DFT results

compound  symmetry  functional  remark  result
HfNbCu₂  P4mm  r²SCAN  the magnetic order is undecided  largest atomic moment 0.13 μB; magnetisation 0.01 T; size of the spin polarisation at Fermi level 6 %
CrNiSi₂  P2₁  r²SCAN  -  largest atomic moment 1.52 μB; magnetisation 0.00 T; size of the spin polarisation at Fermi level 0.00 %; lead of parallel spins over the best other order -10 meV per magnetic atom
Sr3Sc3Sb4  P2/m  r²SCAN  -  largest atomic moment 0.50 μB; magnetisation 0.01 T; size of the spin polarisation at Fermi level 15 %; lead of parallel spins over the best other order -39 meV per magnetic atom
K₂RhO₃  Immm  r²SCAN  -  largest atomic moment 0.82 μB; magnetisation 0.00 T; size of the spin polarisation at Fermi level 0.00 %; lead of parallel spins over the best other order -4 meV per magnetic atom
K2Na2VMo3O12  Fmmm  r²SCAN  -  largest atomic moment 0.32 μB; magnetisation 0.03 T; size of the spin polarisation at Fermi level 11 %
GeReO₄  C2/m  r²SCAN  -  largest atomic moment 0.83 μB; magnetisation 0.00 T; lead of parallel spins over the best other order -165 meV per magnetic atom
Nb2VMn3  R-3m  r²SCAN  -  largest atomic moment 2.24 μB; magnetisation 0.55 T; size of the spin polarisation at Fermi level 42 %
Cr₆Se₂S₇  Cc  r2SCAN+rVV10  -  largest atomic moment 2.91 μB; magnetisation 0.80 T; size of the spin polarisation at Fermi level 100 %; lead of parallel spins over the best other order 5 meV per magnetic atom
AcFe₂Ge₂  C2/m  r²SCAN  -  largest atomic moment 2.74 μB; magnetisation 0.00 T; size of the spin polarisation at Fermi level 0.00 %; lead of parallel spins over the best other order -58 meV per magnetic atom
CaYNiFeO₆  Pc  r2SCAN+U  -  largest atomic moment 3.15 μB; magnetisation 0.55 T; lead of parallel spins over the best other order 53.8 meV per magnetic atom
Ni₃SiO₅  R3̄m  r2SCAN+U  the magnetic order is undecided  largest atomic moment 1.72 μB; magnetisation 0.07 T; lead of parallel spins over the best other order -50 meV per magnetic atom
NiAl₃O₄(OH)₄  P1̄  r²SCAN  -  largest atomic moment 0.89 μB; magnetisation 0.09 T; lead of parallel spins over the best other order 1 meV per magnetic atom